gaseous WCl5(py), name: pentachloro(pyridine)tungsten / binary-encounter-Bethe (BEB) theory on Hartree-Fock orbitals with an ωB97M-V threshold (remark: not checked against measurements; its ionization threshold is unsure) / σ_ion (total, electron impact, 10 eV) 0.158 Å² / σ_ion (total, electron impact, 12 eV) 0.563 Å² / σ_ion (total, electron impact, 15 eV) 3.53 Å² / σ_ion (total, electron impact, 20 eV) 10.3 Å² / σ_ion (total, electron impact, 30 eV) 20.1 Å² / σ_ion (total, electron impact, 50 eV) 28.4 Å²
gaseous SbH2(NMe2), name: (dimethylamido)dihydridoantimony / binary-encounter-Bethe (BEB) theory on Hartree-Fock orbitals with an ωB97M-V threshold (remark: not checked against measurements) / σ_ion (total, electron impact, 10 eV) 0.445 Å²
gaseous TaOI2, name: diiodooxotantalum / binary-encounter-Bethe (BEB) theory on G0W0 levels//ωB97X-D3(BJ) (remark: not checked against measurements) / σ_ion (total, electron impact, 10 eV) 0.112 Å² / σ_ion (total, electron impact, 12 eV) 1.33 Å² / σ_ion (total, electron impact, 15 eV) 4.42 Å² / σ_ion (total, electron impact, 20 eV) 8.63 Å² / σ_ion (total, electron impact, 30 eV) 13.5 Å² / σ_ion (total, electron impact, 50 eV) 16.4 Å²
gaseous RuCl3(OH), name: trichloro(hydroxo)ruthenium / binary-encounter-Bethe (BEB) theory on G0W0 levels//ωB97X-D3(BJ) (remark: not checked against measurements) / σ_ion (total, electron impact, 10 eV) 0.0195 Å² / σ_ion (total, electron impact, 12 eV) 0.476 Å² / σ_ion (total, electron impact, 15 eV) 2.48 Å² / σ_ion (total, electron impact, 20 eV) 6.58 Å² / σ_ion (total, electron impact, 30 eV) 12.0 Å² / σ_ion (total, electron impact, 50 eV) 16.5 Å²
gaseous Ga(OAc), name: (acetato)gallium / binary-encounter-Bethe (BEB) theory on G0W0 levels//ωB97X-D3(BJ) (remark: not checked against measurements) / σ_ion (total, electron impact, 10 eV) 0.112 Å² / σ_ion (total, electron impact, 12 eV) 0.522 Å² / σ_ion (total, electron impact, 15 eV) 1.49 Å² / σ_ion (total, electron impact, 20 eV) 3.70 Å² / σ_ion (total, electron impact, 30 eV) 7.03 Å² / σ_ion (total, electron impact, 50 eV) 10.1 Å²
gaseous Ga(hfac), name: (hexafluoroacetylacetonato)gallium / binary-encounter-Bethe (BEB) theory on G0W0 levels//ωB97X-D3(BJ) (remark: not checked against measurements) / σ_ion (total, electron impact, 10 eV) 0.0265 Å² / σ_ion (total, electron impact, 12 eV) 0.538 Å² / σ_ion (total, electron impact, 15 eV) 1.53 Å² / σ_ion (total, electron impact, 20 eV) 4.47 Å² / σ_ion (total, electron impact, 30 eV) 10.6 Å² / σ_ion (total, electron impact, 50 eV) 17.3 Å²